Task: estimate the HSE06 result for Ag2Mn3(P2O7)2 (P-1).
Answer: largest unsigned sphere-projected magnetic moment among manganese sites 4.29 μB

Q: What does r²SCAN give for AcNpPO2 (Cmcm)?
A: The nearest-neighbour bond length d(Np–O) is 2.08 Å, the nearest-neighbour bond length d(Ac–O) is 2.65 Å and the nearest-neighbour bond length d(Np–P) is 2.84 Å.

Task: estimate the r2SCAN shifted to the HSE06 gap result for ordered Ba0.25Sr0.75Cu2B2O6 (P222).
Answer: long-wavelength refractive index 1.73, high-frequency dielectric constant ε∞ 3.00, index of refraction at 589 nm 1.76, long-wavelength refractive-index anisotropy 0.210, birefringence Δn at 589 nm 0.243 and Vd 30

Task: estimate the r²SCAN result for κ-Zr9Mo4P.
Answer: volume per atom 20.4 A^3/atom

Task: estimate the r²SCAN result for HfRh2Si2 (I4/mmm).
Answer: mean net atomic charge of Hf from Bader analysis 1.80 e, mean net atomic charge of Rh from Bader analysis -1.15 e and mean net atomic charge of Si from Bader analysis 0.25 e

Task: estimate the r²SCAN result for Li2CePaSe4 (P2/m).
Answer: mean Bader basin volume V_Bader of Li 4.2 Å^3, mean Bader basin volume V_Bader of Ce 21.1 Å^3, mean Bader basin volume V_Bader of Pa 22.5 Å^3 and mean Bader basin volume V_Bader of Se 36.2 Å^3

Q: What does r2SCAN+rVV10 shifted to the HSE06 gap give for BaYCuTe2S (Cmcm)?
A: The computed absorption threshold measured from the band-gap energy is 0.65 eV, the direct optical absorption onset E_onset at 10 μm⁻¹ is 2.94 eV, the direct contribution to the absorption coefficient at 589 nm is 1.5 per μm and the ideal PCE at 0.5 μm absorber thickness (direct transitions only) is 14.1 %.

Task: estimate the r2SCAN+U+rVV10 result for TlCuVCl5 (C2/c).
Answer: magnetic moment 0.25 Bohr magnetons per atom

Task: estimate the r2SCAN+rVV10 shifted to the HSE06 gap result for Tl3CeDy2S6 (C2/m).
Answer: long-wavelength refractive index 2.40, high-frequency dielectric constant ε∞ 5.77, index of refraction at 589 nm 2.51, long-wavelength refractive-index anisotropy 0.044, birefringence Δn at 589 nm 0.051 and direct optical absorption onset E_onset at 1 μm⁻¹ 2.84 eV

Q: What does r²SCAN give for BaMg5In2 (Immm)?
A: The ε′(633 nm) is -8.0 and the imaginary dielectric function ε2(633 nm) is 26.

Q: What does r²SCAN give for Ti2Pt (I4/mmm)?
A: The heat of formation is -0.76 eV atom⁻¹.

Q: What does r²SCAN give for CaIrBN (P4/nmm)?
A: The density of states at the Fermi level with spin-orbit coupling is 0.38 per eV per atom and the cohesion energy calculated with SO coupling is 5.83 eV atom⁻¹.